First-principles data

crystal	symmetry	system	method	remark	result
Rb3Mn2Cl7	I4/mmm	oxygen atom occupying a chlorine lattice site (O_Cl) (site 3 of 3), doped with 7.14% oxygen	TPSS	doubtful	net spin magnetization integrated over the cell 1 μB; max. atomic spin moment ms 4.434 μB
NiFe(11-20) surface	P-6m2	8.6-Å-thick slab	PBE	-	net magnetic moment μ 1.7 μB/atom